We ran harmonic transition-state theory on RPBE//rev-vdW-DF2 on the elementary step CH3CH2OH* → CH3CH2O* + H* on C6H6-covered Mo(110) with 1.7 preadsorbed C6H6 per nm² (1.75 nm² cell) (remark: any barrier to entering the layer is left out) and found that its log10(sr) at 300 °C, with sr the reactive sticking coefficient without blocking by the layer is -6.2.